First-principles data

Formula & Space group & Theory & Remark & Result \\
\hline
Ca2AgP & P21/m & r2SCAN & - & distance to the next valence band 0.71 eV \\
Y6Ag5Sb & Immm, no. 71 & r2SCAN & - & absorption of a small sphere in water (400 to 700 nm) 23 μm²/μm³; absorption of a small sphere in water (700 to 1350 nm) 8.0 μm²/μm³ \\
Ca2Ag2F7 & C2/m & r2SCAN shifted to the HSE06 gap & - & refractive index at long wavelengths 1.94; electronic permittivity 3.75; birefringence at long wavelengths 1.140; birefringence at 589 nm 1.319; onset of direct absorption at 1 per μm 1.45 eV; computed onset above band gap 0.01 eV \\
SrCaPd5Ge2 & P4/mmm, no. 123 & r2SCAN & - & elastic constant (C11) 120 GPa; elastic constant (C12) 67.8 GPa; elastic constant (C13) 82.4 GPa; elastic constant (C33) 121 GPa; elastic constant (C44) 40.0 GPa; elastic constant (C66) 21.3 GPa \\
ordered NiGe0.125Si0.875 & P-1, no. 2 & r2SCAN & - & volume 12.1 Å³ per atom \\
Sc4AlC2Sb & P-6m2, no. 187 & r2SCAN & - & mean Bader charge (Sc) 1.64 e; mean Bader charge (Al) -1.14 e; mean Bader charge (C) -2.22 e; mean Bader charge (Sb) -0.98 e \\
Pr2MgPtO6 & P2_1/c, no. 14 & HSE06 & 4f levels left out & computed band gap 3.89 eV \\
Ti5WGa4 & P4/mmm & r2SCAN & - & plasma frequency 2.42 eV; rms Fermi velocity 3.08 ×10⁵ m/s; resistivity times mean free path 29.1 ×10⁻¹⁶ Ω m²; lowest plasma frequency 1.37 eV; highest plasma frequency 2.79 eV; resistivity times mean free path along best axis 22.4 ×10⁻¹⁶ Ω m² \\
Pr2MgGe2 & P4/mbm, no. 127 & r2SCAN & metallic, and in good metals electrons carry most of the heat & bulk over shear modulus 1.38; longitudinal sound speed 4.76 km/s; transverse sound speed 2.89 km/s; mean sound speed 3.19 km/s; Debye temperature 325 K; minimum lattice thermal conductivity 0.68 W/(m K) \\
NbVW6 & Cmmm, no. 65 & r2SCAN & - & mean Bader basin volume (Nb) 13.4 Å³; mean Bader basin volume (V) 10.3 Å³; mean Bader basin volume (W) 17.1 Å³ \\
Nb4Ru4Ir5 & I4/m, no. 87 & r2SCAN & - & states at the Fermi level per eV per atom of its element (Nb 4d) 0.48; states at the Fermi level per eV per atom of its element (Ru 4d) 0.74; states at the Fermi level per eV per atom of its element (Ir 5d) 0.32 \\
ordered Mg0.7Zn0.3 & P6_3mc, no. 186 & r2SCAN & - & states at the Fermi level 0.31 per eV per atom \\